First-principles data

Al4Sb3P [P-43m] / DFT (LDA) (remark: doubtful: it includes the strain energy of another functional's geometry) / AlP–AlSb mixing energy (F-43m endmembers as reference): 47.26 meV/atom